Computed values

Task: estimate the SCAN+rVV10 result for Ag substituting for Ni (site 3 of 3) in Ca2IrNi4Sb3 [C222] (1 in 12).
Answer: DOS within ~0.4 eV of E_F 0.747 states/eV per atom

Q: What does HISS give for Sn_Ga in BaSrPd2Ga2 [P-3m1] (1 in 8)?
A: The DOS within ~0.4 eV of E_F is 0.584 states/eV per atom.

Task: estimate the DFT-HSE06 result for Bi_Ca in CaGe2O5 [Pbam] (1 in 4).
Answer: calculated max. energy gap near E_F 3.415 eV and calculated energy gap between occupied and unoccupied states 0.000 eV

Task: estimate the DFT-r2SCAN result for a neutral O vacancy (site 1 of 3) in Ba3Mn2CoO9 [R3m] (30-atom cell).
Answer: DOS within ~0.4 eV of E_F 0.113 states/eV per atom, degree of spin polarisation around E_F -22.09 %, net magnetic moment of the simulation cell (spin only) 8 μ_B and maximum atom-resolved spin moment 2.874 μ_B

Task: estimate the B1WC result for Pb6S4SeTe [Cm].
Answer: calculated max. energy gap near E_F 1.589 eV and calculated energy gap between occupied and unoccupied states 1.589 eV

Task: estimate the DFT-HSE06 result for Na2InGaSe4 [I-4].
Answer: ΔE_f -0.97 eV per atom

Task: estimate the DFT-PBEsol result for Pd6Au5Zn [Immm].
Answer: ΔE_f -0.17 eV per atom

Q: What does DFT-PBEsol give for the α-YC2(001) surface (15.4 Å film)?
A: The surface formation energy is 1.20 J/m^2.

Q: What does DFT-PBEsol give for VMoNi12In2 [I4/mmm]?
A: The volume per atom is 11.8 Å3/atom.

Task: estimate the DFT-PBEsol result for Al substituting for Si in Sc3SiC [Pm-3m] (1 in 7).
Answer: substitution energy 0.45 eV

Task: estimate the DFT-r2SCAN result for Nb4AgAu11 [Fmm2] (close pair).
Answer: minimum Ag–Ag separation 2.872 Å

Task: estimate the DFT-PBEsol result for neutral Cu_i in cubic K3Bi [Fm-3m] (32-atom cell, K-rich) (remark: doubtful).
Answer: energy of formation 1.67 eV